1. SnTiS2Se2 [Pm, no. 6], 2D sheet, 1 layer: PBE+D3(BJ) ΔHf -0.71 eV atom⁻¹
2. ZnMgGeSiN4 [P1, no. 1]: RPBE+D3 (remark: doubtful: it includes the strain energy of another functional's geometry) ΔHf -0.67 eV atom⁻¹
3. SnHfS2Se2 [P2/m, no. 10], 2D sheet, 1 layer: MACE-MPA-0+D3(BJ) (machine-learned potential) ΔHf -0.85 eV atom⁻¹
4. GaAlIn2Sc2N6 [Cm, no. 8]: MACE-MPA-0 (machine-learned potential) ΔHf -0.84 eV atom⁻¹
5. Cs2KScV2O8 [P3m1]: PBE ΔHf -2.57 eV atom⁻¹
6. TiHfSi2 [P2_1/m, no. 11]: PET-OMat-S (machine-learned potential) ΔHf -0.78 eV atom⁻¹
7. Al2Ga4N5P [P3m1, no. 156]: PET-MAD-S 1.6 (machine-learned potential) ΔHf -0.82 eV atom⁻¹
8. C49-titanium disilicide: PBEsol (remark: doubtful: it includes the strain energy of another functional's geometry) ΔHf -0.67 eV atom⁻¹; vs lab value: TiSi2 (orthorhombic, Fddd): formation enthalpy = -42.9 kcal/mol
9. Ga3AlO6 [Cm, no. 8]: SevenNet-0 (machine-learned potential) ΔHf -2.18 eV atom⁻¹
10. SnMgAs2 [R3m, no. 160]: PBE ΔHf -0.26 eV atom⁻¹
11. Sb4Se3Te3 [P-1, no. 2]: PBE (remark: doubtful: it includes the strain energy of another functional's geometry) ΔHf -0.17 eV atom⁻¹
12. CdMn2Si [P4/mmm, no. 123]: PET-OMat-S (machine-learned potential) ΔHf -0.03 eV atom⁻¹
13. GaInPAs [P3m1, no. 156]: r2SCAN+D3(BJ) (remark: doubtful: it includes the strain energy of another functional's geometry) ΔHf -0.39 eV atom⁻¹
14. calcium molybdenum oxide (CaMoO4) [I4_1/a, no. 88]: r2SCAN ΔHf -2.76 eV atom⁻¹; vs lab value: formation enthalpy = -372.3 kcal/mol (298 K)
15. SiSbAsO7 [P6_3, no. 173]: SCAN (remark: doubtful: it includes the strain energy of another functional's geometry) ΔHf -1.70 eV atom⁻¹
16. Ga7InSe8, 2D sheet: PBEsol ΔHf -0.54 eV atom⁻¹
17. Al3ScO6 [Cm, no. 8]: r2SCAN ΔHf -3.37 eV atom⁻¹
18. Sn4Se3S5 [Cm]: PET-OMat-S+D3(BJ) (machine-learned potential) ΔHf -0.48 eV atom⁻¹
19. Al6CuPt2 [I4/mmm, no. 139]: PBE ΔHf -0.66 eV atom⁻¹
20. tantalum disulphide (TaS2) [R-3m, no. 166], 2D sheet, 1 layer: PET-MAD-S 1.6 (machine-learned potential) (remark: doubtful: it includes the strain energy of another functional's geometry) ΔHf -1.18 eV atom⁻¹
21. SnCoAg2 [P4/nmm, no. 129]: optB88-vdW (remark: doubtful: it includes the strain energy of another functional's geometry) ΔHf 0.12 eV atom⁻¹
22. In2Sc2YN5 [Immm, no. 71]: PET-OMAD-S (machine-learned potential) ΔHf -1.10 eV atom⁻¹
23. Sb3Se8 [R-3, no. 148]: PBE (remark: doubtful: it relaxed to a cell whose proportions differ from the given one's by over 8%) ΔHf -0.05 eV atom⁻¹
24. SnGeBi4Te8 [C2/m, no. 12]: LDA (remark: doubtful: it includes the strain energy of another functional's geometry) ΔHf -0.19 eV atom⁻¹